Simulation summary

dried a-SiO$_{2}$ with strained, exposed Si atoms and 1.4 free OH groups per nm², N atom (bonded to 2 H and C, and to Si of the surface; donating an H bond to O) of intact adsorbed (3-aminopropyl)triethoxysilane, coverage 0.69 per nm² by PBEsol ΔSCF on r2SCAN+rVV10 geometries (remark: not checked against measurements; one small patch, and a learned potential made the glass; the surface is metastable, as it has a lower form) => core-level N 1s binding-energy shift (relative to N bonded to 2 H and C in gaseous APTES) 2.30 eV
hydroxylated monoclinic HfO$_{2}$(-111) slab carrying 2.3 bridging and 2.3 terminal OH groups per square nanometer, those unreacted O-H bonds that were held in place (3 per cell) around the step O-H* + HfBr4 → O-HfBr3* + HBr, 1.3 nm² cell by finite-field PBEsol (remark: not checked against measurements; each bond is taken as a local mode) => total IR intensity of their stretching modes before the reaction step (electric field normal to the surface) 62 km/mol